DFT results

face-centered cubic Cd | r2SCAN+rVV10 | magnetic moment per atom: 0.00 μB per atom
Mg2B2O5 (P-1) | DFT (r2SCAN) | shear modulus G: 66 GPa | Young's modulus of elasticity: 170 GPa; vs experiment: Mg2B2O5 (phase not stated): Young's modulus = 264.6 GPa (single crystal, whiskers, presumably along whisker axis)
Dy2MgTiO6 (No. 14) | DFT (r2SCAN) | formation enthalpy: -3.62 eV/atom
NbCoBe (No. 74) | DFT-PBEsol | shear modulus G: 98 GPa | Young's modulus of elasticity: 254 GPa
MnCo2Al4 (R-3m), (0001) surface | DFT (r2SCAN) | DFT-r2SCAN adsorption energy of atomic carbon: 2.67 eV | DFT-r2SCAN CH3 adsorption energy: 0.00 eV | difference in adsorption energy (C minus CH3) at the r2SCAN level: 2.67 eV
ScAsTe (No. 129) | r2SCAN+D4 | shear modulus G: 41 GPa | Young's modulus of elasticity: 103 GPa
Ag16Cd7AuSi8O32 (No. 1) | DFT (r2SCAN) (remark: the magnetic order is undecided) | largest atomic magnetic moment: 0.15 μ_B | Js: 0.01 T
Sc8VSi7O28 (No. 8) | r2SCAN0 | formation enthalpy: -3.50 eV/atom
ZrGaGe (No. 141), (116) face | DFT (r2SCAN) | surface formation energy: 1.34 J/m²
CuIn31Te16S32 (No. 8) | r2SCAN+rVV10 | calculated density: 4.50 g/cm³ | energy relative to competing phases: 63 meV atom⁻¹ | crystal binding energy relative to isolated atoms: 3.40 eV/atom
α'-Sr2SiO4 (Pnma), (010) surface | r2SCAN+rVV10 | surface formation energy: 1.12 J/m²
InZr2Te4 (No. 10) | r2SCAN+rVV10 | shear modulus G: 19 GPa | Young's modulus of elasticity: 46 GPa
Pt3In2Sb (Cmcm) | r2SCAN+rVV10 | shear modulus G: 43 GPa | Young's modulus of elasticity: 117 GPa
LaHfPt (No. 139) | DFT (r2SCAN) | volume per atom: 25.1 Å^3/atom
Ba17HgCr12S36 (No. 1) | hybrid DFT (HSE06) | volume per atom: 23.8 Å^3/atom
W15IrC16 (No. 42), compare: mixture | RPBE | bandgap computed using the RPBE functional: 0.00 eV